{"compound": "In3GaAlSb5", "space_group": "P1", "system": "P1 order with 47% unlike pairs", "method": "DFT (PBE)", "energy relative to the Cm ordering with 37% unlike pairs [meV/atom]": -2.270}